Simulation summary

PBEsol predicts that VTaNbC3 in P3m1 has a density of states within about 0.4 eV of the Fermi level of 0.427 states/eV per atom.

r2SCAN predicts that Al2CoRu in R-3m, #166 has a density of states within about 0.4 eV of the Fermi level of 0.551 states/eV per atom.

rev-vdW-DF2 gives CdI2-type Te2Ti (at a (0001) biaxial strain of -1.6%) a density of states within about 0.4 eV of the Fermi level of 0.541 states/eV per atom.

PBEsol predicts that Mg2Sc in P63/mmc, #194 has a density of states within about 0.4 eV of the Fermi level of 1.063 states/eV per atom.

r2SCAN gives a neutral tungsten-on-vanadium antisite defect (W_V) in N3VW2 in R32, #155 (24 atoms per supercell) a density of states within about 0.4 eV of the Fermi level of 0.488 states/eV per atom.

r2SCAN+D3(BJ) predicts that CSiZr2 in Pmc21, #26 has a density of states within about 0.4 eV of the Fermi level of 0.283 states/eV per atom.

PBE predicts that AuHf2 in I4/mmm, #139 has a density of states within about 0.4 eV of the Fermi level of 0.492 states/eV per atom.

PBEsol predicts that substitutional molybdenum on the tantalum site (MoTa) (site 3 of 3) in N2NbTa in P3m1, #156 (16.7% Mo-doped) has a density of states within about 0.4 eV of the Fermi level of 0.247 states/eV per atom.

PBEsol gives substitutional hafnium on the sodium site (HfNa) in AlGeNa in P4/nmm, #129 (25% Hf-doped) a density of states within about 0.4 eV of the Fermi level of 0.441 states/eV per atom.

PBEsol predicts that the neutral titanium vacancy (VTi) in IrSi2Ti in P21/m, #11 (32 atoms per supercell) has a density of states within about 0.4 eV of the Fermi level of 0.521 states/eV per atom.

LDA predicts that substitutional selenium on the phosphorus site (Se_P) in P2Te6TiV in C2, #5 (16.7% Se-doped) has a density of states within about 0.4 eV of the Fermi level of 0.662 states/eV per atom, a spin polarisation near the Fermi level of 29.18 %, a net spin moment of the cell of 5.509 μB and a largest spin moment on one atom of 1.777 μB.

When CeAl2 (Fd-3m) is measured, the ordered moment is 0.89 μB (for Ce, maximum value in modulated-moment structure). PBEsol predicts that CeAl2 in Fd-3m has a density of states within about 0.4 eV of the Fermi level of 1.901 states/eV per atom, a spin polarisation near the Fermi level of 41.04 % and a largest spin moment on one atom of 0.533 μB.

Experiment gives Cu (Fm-3m) a plasma energy of 9.3 eV (optical constants). PBEsol predicts that fcc Cu has a density of states within about 0.4 eV of the Fermi level of 0.316 states/eV per atom, a Drude plasma energy (mean over directions) of 9.101 eV and a resistivity times mean free path, ρλ (mean over directions) of 6.549 10⁻¹⁶ Ω m².

optB88-vdW predicts that the neutral palladium vacancy (VPd) in full-Heusler GeLiPd2 (32 atoms per supercell) has a density of states within about 0.4 eV of the Fermi level of 0.388 states/eV per atom.

LDA predicts that Bi substituting for Se (next to 3 Nb) in NbWSe4 in P-6m2 (25% Bi) has a density of states within about 0.4 eV of the Fermi level of 0.249 states/eV per atom.

PBE predicts that C15 HfW2 in Fd-3m has a density of states within about 0.4 eV of the Fermi level of 0.442 states/eV per atom.

PBEsol predicts that Nb3O8Ta in Cmmm, #65 has a density of states within about 0.4 eV of the Fermi level of 0.468 states/eV per atom.

PBEsol gives the neutral tantalum vacancy (VTa) in C2MoTa in P-6m2, #187 (36 atoms per supercell) a density of states within about 0.4 eV of the Fermi level of 0.457 states/eV per atom.

When CoS2 (Pa-3) is measured, the ordered moment is 0.882 μB (pyrite type, single crystal, for Co, 20 K, unpolarised neutron diffraction). optB88-vdW predicts that pyrite CoS2 has a density of states within about 0.4 eV of the Fermi level of 0.559 states/eV per atom, a spin polarisation near the Fermi level of 26.33 % and a largest spin moment on one atom of 0.728 μB.

AM05 predicts that substitutional cadmium on the magnesium site (CdMg) in Ga3Mg in P63/mmc, #194 (1-in-6 replacement) has a density of states within about 0.4 eV of the Fermi level of 0.402 states/eV per atom.

r2SCAN predicts that Y substituting for Th in ThBiSe in P4/nmm (1 in 8) (remark: doubtful) has a density of states within about 0.4 eV of the Fermi level of 0.481 states/eV per atom.

r2SCAN predicts that Al2Cd2Mg3 in Cm, #8 has a density of states within about 0.4 eV of the Fermi level of 0.356 states/eV per atom.

AM05 predicts that PdPtSi2 in P21/m, #11 has a density of states within about 0.4 eV of the Fermi level of 0.245 states/eV per atom.

SCAN gives C substituting for N (next to 6 Ti) in ZrTi3Nb2N6 in P4/mmm (16.7% C) a density of states within about 0.4 eV of the Fermi level of 0.385 states/eV per atom.

PBEsol gives C4Si3V in P3m1, #156 a density of states within about 0.4 eV of the Fermi level of 0.265 states/eV per atom, a spin polarisation near the Fermi level of 5.94 % and a largest spin moment on one atom of 0.373 μB.

PBEsol predicts that NbO in Pm-3m has a density of states within about 0.4 eV of the Fermi level of 0.396 states/eV per atom.

optB86b-vdW+U predicts that Fe4GeMgO8 in F-43m, #216 has a density of states within about 0.4 eV of the Fermi level of 0.315 states/eV per atom, a spin polarisation near the Fermi level of -99.95 % and a largest spin moment on one atom of 4.057 μB.

r2SCAN+SOC predicts that substitutional nickel on the cobalt site (Ni_Co) (12-fold site) in Co2Si2VW in Pmc21, #26 (25% Ni-doped) has a density of states within about 0.4 eV of the Fermi level of 0.656 states/eV per atom.

AM05 predicts that Al2CaSi2 in P-3m1, #164 has a density of states within about 0.4 eV of the Fermi level of 0.149 states/eV per atom.

PBE+D3(BJ) gives substitutional aluminum on the tin site (AlSn) in HfS4Sn in C2/m, #12 (25% Al-doped) (remark: doubtful) a density of states within about 0.4 eV of the Fermi level of 0.221 states/eV per atom.

PBE gives a neutral single vacancy (VPt) in Pt in R-3m, #166 (biaxially strained by +2.4% in the (111) plane, cell of 27 atoms) a density of states within about 0.4 eV of the Fermi level of 1.430 states/eV per atom.

r2SCAN predicts that the neutral gallium vacancy (VGa) in Ga2H2Sr in P-3m1, #164 (40 atoms per supercell) has a density of states within about 0.4 eV of the Fermi level of 0.086 states/eV per atom.